DFT results

| crystal | space group | system | theory | remark | result |
|---|---|---|---|---|---|
| Ba2ZnMoO6 | Fm-3m | - | an optimally tuned hybrid with spin-orbit coupling | - | computed bandgap 3.87 eV |
| hexagonal AuCN | P6mm, no. 183 | - | r2SCAN+rVV10 | - | ΔHf 0.38 eV atom⁻¹ |
| orthorhombic SrCaCu | Cmcm, no. 63 | - | r2SCAN+rVV10 | - | minimum anti-site pair energy 0.16 eV |
| Cu2MgGeTe4 | I-42m | (001) surface | r2SCAN | - | electron affinity Eea calculated with a semilocal XC functional 4.32 eV; IE (semilocal DFT) 4.77 eV |
| orthorhombic Mg2ZnS3 | Cmc2_1, no. 36 | - | HSE06 | - | computed direct gap Eg^dir 4.24 eV |
| orthorhombic TiV2C2 | Immm, no. 71 | lithium interstitial | r2SCAN | - | binding energy of a single interstitial Li atom -2.22 eV; insertion voltage for a single Li atom -2.22 V; relaxation volume of one Li interstitial 7.2 Å³; difference in total cell magnetic moment (with minus without one interstitial Li atom) 0.00 μ_B |
| GdPt2In5Sn2 | I-4m2 | - | r2SCAN | - | D_calc 9.74 g/cm³; E_compound − E_competing phases 24 meV/atom; cohesion energy 3.93 eV atom⁻¹; total density of states (TDOS) at EF 0.42 per eV per atom |
| Sn3S4 | C2/m | interstitial Al | a hydrogen-like model (on r2SCAN+rVV10's band mass) | a hydrogen-like estimate | donor depth below Ec 0.00 eV |
| cubic Co12Ni17 | I-43m, no. 217 | - | r2SCAN | - | largest atomic magnetic moment 2.00 μ_B; saturation magnetization 1.27 T; magnitude of the spin polarisation P at the Fermi energy 67 %; E(lowest non-FM order) − E(FM) 86 meV per magnetic atom |
| monoclinic Pd8Au2Tl | C2/m, no. 12 | - | r2SCAN | - | volume per atom 15.9 Å3/atom |
| tetragonal TaNbO4 | I4_1/a, no. 88 | neutral niobium monovacancy, at the Nb-rich extreme | r2SCAN | - | formation enthalpy 1.11 eV |
| CdZn4S5 | P3m1 | - | r2SCAN | - | bulk modulus B0 73 GPa |
| tetragonal Al4C2SeS | I-4, no. 82 | substitutional calcium impurity at the aluminum site | r2SCAN, against HSE06's band edges | - | acceptor ionization energy 1.67 eV; depth ΔE of the deepest defect level from the closer of Ec and Ev 0.62 eV; defect emission peak energy 1.33 eV; classical carrier capture barrier ΔEb 1.33 eV |
| tetragonal LiPd5Cu2 | I4/mmm, no. 139 | - | r2SCAN | - | D_calc 10.04 g/cm³; E_compound − E_competing phases 17 meV/atom; cohesion energy 3.92 eV atom⁻¹; total density of states (TDOS) at EF 0.58 per eV per atom |
| triclinic Pb7GaZr8O24 | P1, no. 1 | - | B3LYP | the magnetic order is undecided | largest atomic magnetic moment 0.13 μ_B; saturation magnetization 0.02 T |
| hexagonal Zr2GeN | P6_3/mmc, no. 194 | isolated Rh solute atom | r2SCAN | - | heat of solution of rhodium on the germanium sublattice -0.18 eV; solution energy of Rh on the Ge site at saturation 1.08 eV; relaxation volume of Rh on the Ge site 0.2 Å³ |